Ti2V2C3 [R3m, No. 160] (+1% biaxial strain parallel to (0001)) was studied in MN15-L, where its DOS near E_F (about ±0.2 eV) equals 0.398 states/eV per atom.
MnCu4ZnGaSn [P4/mmm] was studied in PBEsol, where its frequency of the lowest Γ-point optical mode (negative values denote imaginary frequencies) equals -57.48 cm-1.